| Crystal | Case | Theory | Result |
|---|---|---|---|
| gaseous HfF2(NH3)⁻ | in loosely held pieces, anion of: amminedifluorohafnium | ωB97M-V//ωB97X-D3(BJ) | ground-state 2S + 1 value 2 |
| gaseous IrFCl3⁻ | anion of: trichlorofluoroiridium | ωB97M-V//ωB97X-D3(BJ) | ground-state 2S + 1 value 3 |
| gaseous Rh(Me-amd)(C2H4)⁻ | anion of: (N,N'-dimethylacetamidinato)(ethylene)rhodium | ωB97M-V//ωB97X-D3(BJ) | ground-state 2S + 1 value 2 |
| gaseous Ir(OMe)3⁻ | anion of: trimethoxoiridium | ωB97M-V//ωB97X-D3(BJ) | ground-state 2S + 1 value 2 |
| gaseous ReBr4⁻ | anion of: rhenium tetrabromide | ωB97M-V//ωB97X-D3(BJ) | ground-state 2S + 1 value 5 |
| gaseous Si(OSiH3)3 | - | ωB97M-V//ωB97X-D3(BJ) | 2S + 1 of the lowest-energy spin state 2 |
| gaseous Mo(EtCp)(CO)(NO)⁻ | anion of: carbonyl(ethylcyclopentadienyl)(nitrosyl)molybdenum | ωB97M-V//ωB97X-D3(BJ) | ground-state 2S + 1 value 2 |
| gaseous Ir(iPr-amd)⁺ | cation of: (N,N'-diisopropylacetamidinato)iridium | ωB97M-V//ωB97X-D3(BJ) | ground-state 2S + 1 value 2 |
| gaseous POI2⁺ | cation of: diiodooxophosphorus | ωB97M-V//ωB97X-D3(BJ) | ground-state 2S + 1 value 1 |
| gaseous MoCl5(OMe2)⁻ | anion of: pentachloro(dimethyl ether)molybdenum | ωB97M-V//ωB97X-D3(BJ) | ground-state 2S + 1 value 3 |
| gaseous CHClBr⁻ | anion of: bromochloromethyl radical | ωB97M-V//ωB97X-D3(BJ) | ground-state 2S + 1 value 1 |
| gaseous BiEt2 | - | ωB97M-V//PBE0-D3(BJ) | spin multiplicity of the lowest-energy spin state 2 |